First-principles data

Cs2SiF6 (Fm-3m)
functional: r2SCAN meta-GGA
formation energy: -3.43 eV/atom
lab value: formation enthalpy = -2801 kJ/mol (298 K)

Ga2SiO5 (Pnma)
functional: r²SCAN+rVV10
formation energy: -2.47 eV/atom

Y2Mn3P4 (C2/m)
functional: r²SCAN+rVV10
formation energy: -1.11 eV/atom

NiSi2S5 (Pmma)
functional: r²SCAN+rVV10
formation energy: -0.64 eV/atom

FeGeVO5 (C2/c)
functional: r²SCAN+U
formation energy: -2.00 eV/atom

hafnium iron silicide (HfFe4Si2) (Pnnm)
functional: r2SCAN meta-GGA
formation energy: -0.38 eV/atom

Be(SCN)2 (P3m1)
functional: r²SCAN+rVV10
formation energy: 0.06 eV/atom

chromium tantalum nitride (CrTa11N12) (P-62m)
functional: r2SCAN meta-GGA
formation energy: -1.28 eV/atom

hafnium tin tungsten selenide (HfSnWSe6) (P2)
functional: r²SCAN+rVV10
formation energy: -0.80 eV/atom

C20H2O10N20Se18 (P-1)
functional: HSE06+D3
formation energy: 0.18 eV/atom

intermetallic HfMnSn2 (C2/m)
functional: r2SCAN meta-GGA
formation energy: -0.12 eV/atom

platinum vanadium telluride (PtV2Te3) (C2/m)
functional: r²SCAN+rVV10
formation energy: -0.48 eV/atom

magnesium scandium nitride (MgScN) (P4/nmm)
functional: r2SCAN meta-GGA
formation energy: -1.43 eV/atom

Cs2MgGe4 (Imm2)
functional: r2SCAN meta-GGA
formation energy: -0.20 eV/atom

scandium iron silicide (Sc4Fe7Si) (P-3m1)
functional: r2SCAN meta-GGA
formation energy: -0.28 eV/atom

CrP2N5 (P-1)
functional: r²SCAN+rVV10
formation energy: -0.50 eV/atom